Simulation summary

Compound & Symmetry & System & Method & Remark & CBM effective mass [m_e] \\
\hline
monoclinic LuInGa₂O₆ & Cm, monoclinic & - & GGA-PBE & - & 0.25 \\
tetragonal ScSn₂NbO₆ & P4/mmm, tetragonal & - & GGA-PBEsol & doubtful & 0.42 \\
trigonal Ca₂Mg₄SbBi₃ & P3m1, trigonal & - & GGA-PBEsol & - & 0.29 \\
rhombohedral Ba₂LaTaO₆ & R3̄, rhombohedral & -2.25% uniaxial strain along [0001], other dimensions held & GGA-PBE & - & 0.78 \\